DFT results

Ag4 Ba3 La1 in P4/mmm, tetragonal, (110) facet, 11.1 Å slab by optB88-vdW (remark: doubtful: it includes the strain energy of another functional's geometry) => surface energy 0.76 J/m²
B2 ruthenium monosilicide, Nb_Si, 1 out of 16 by r²SCAN => mean density of states in a window of roughly ±0.4 eV centred on EF 0.220 states/eV per atom
C1 Hf1 N1 Zr1 in P4mm, tetragonal, neutral V_C (next to 5 Hf and 1 Zr), relative to the pure elements, supercell of 48 atoms by r²SCAN => formation enthalpy 2.12 eV
La2 Pt2 Y1 in P4/mbm, tetragonal, neutral Oᵢ, supercell of 30 atoms by GGA-PBEsol => mean density of states in a window of roughly ±0.4 eV centred on EF 0.872 states/eV per atom
Mg15 Sb1 in P6̄m2, hexagonal by LDA => mean density of states in a window of roughly ±0.4 eV centred on EF 0.416 states/eV per atom
Pb4 Se3 Sn2 Te3 in C2/m, monoclinic by r²SCAN => me* 0.14 mₑ
Ga3 In1 Se1 Te3 in P3m1, trigonal, Bi_Se, 1 out of 4 by rev-vdW-DF2 (remark: doubtful) => substitutional energy 1.72 eV
titanium (Ti) in Fm3̄m, cubic by GGA-PBEsol => mean density of states in a window of roughly ±0.4 eV centred on EF 1.632 states/eV per atom